{"formula": "HfTaSi₄", "sg": "Pmma, No. 51", "xc": "SevenNet-0 (machine-learned potential)", "remark": "without LO-TO splitting", "highest-frequency Γ mode without LO–TO splitting [cm^-1]": 390}
{"formula": "Cu2O", "sg": "Pn-3m", "case": "+1.5% shear strain between [001] and [110]", "xc": "PET-OMat-S (machine-learned potential)", "remark": "without LO-TO splitting", "highest-frequency Γ mode without LO–TO splitting [cm^-1]": 619, "observed": "unstrained Cu2O (Pn-3m): highest zone-centre phonon = 79 meV (Γ4- (Γ15-) mode)"}
{"formula": "B2 RuAl", "sg": "Pm-3m", "case": "-4.5% uniaxial strain along [001]", "xc": "DFT (LDA)", "remark": "without LO-TO splitting", "highest-frequency Γ mode without LO–TO splitting [cm^-1]": 339}
{"formula": "NaBiO₃", "sg": "R3c, No. 161", "xc": "DFT (LDA)", "remark": "without LO-TO splitting", "highest-frequency Γ mode without LO–TO splitting [cm^-1]": 604}